[HSE06] 4H-SiC, substitutional sulfur impurity at the silicon site (S_Si), 4H polytype, charge -1, spin 1/2, on the quasi-cubic site of Si, about Cs symmetry, nucleus: C with 1 S at 1.87 Å and 3 Si at 1.88 Å, 3.27 Å from the atom with the most spin (remark: rough, as it's sensitive to the k-mesh): principal ¹³C hyperfine coupling constant of smallest magnitude = 47.3 MHz, middle principal component of the carbon-13 HFC tensor (ordered by magnitude) = 47.3 MHz, ¹³C hyperfine principal value Azz (largest in magnitude) = 85.2 MHz, core spin-polarisation contribution to the ¹³C Fermi contact term = -13.7 MHz
[HSE06] C (space group Fd-3m, No. 227), aluminum-vacancy complex (Al_C–V_C), charge -2, spin 1/2, about C2h symmetry, nucleus: C with 4 C at 1.53 to 1.55 Å, 2.45 Å from the atom with the most spin, mean of 4 alike: principal ¹³C hyperfine coupling constant of smallest magnitude = 5.46 MHz, middle principal component of the carbon-13 HFC tensor (ordered by magnitude) = 5.52 MHz, ¹³C hyperfine principal value Azz (largest in magnitude) = 10.8 MHz, core spin-polarisation contribution to the ¹³C Fermi contact term = -1.63 MHz